CaAl2ZrO6 (P4/mmm) | GGA-PBEsol | mean electron mass: 0.59 electron masses
CaSrTi₂O₆ (P4mm) | GGA-PBEsol (remark: doubtful) | mean electron mass: 0.64 electron masses
Al₂InGaO₆ (P3̄m1) | LDA | mean electron mass: 0.29 electron masses
thortveitite-type Cd₂As₂O₇ (C2/m) | GGA-PBE | mean electron mass: 0.26 electron masses
GeTiO₄ (P312), fixed GeSiO₄ cell | r²SCAN | mean electron mass: 2.47 electron masses
Ta₂NbVO₁₀ (Pmm2) | r²SCAN | mean electron mass: 0.93 electron masses
W₂Se₃S, 2D form, uniaxial Δa/a0 = +2%, with a the shortest lattice vector | GFN1-xTB (tight binding) | mean electron mass: 0.43 electron masses
MgO (P4₂/mnm), under uniaxial strain of +2% in the [001] direction | LAK | mean electron mass: 0.38 electron masses
LiPTeO6 (Imma) | GGA-PBEsol | mean electron mass: 0.56 electron masses
ScInN₂ (C2/m), +1.6% axial strain along [001] at fixed cross-section | GGA-PBE (remark: doubtful: the differences between the cells may be largely numerical noise or rounding) | mean electron mass: 0.15 electron masses
Cd₆S₅Se (P3m1) | r²SCAN | mean electron mass: 0.15 electron masses
CdAl₄As₄S (R3m) | r²SCAN | mean electron mass: 0.34 electron masses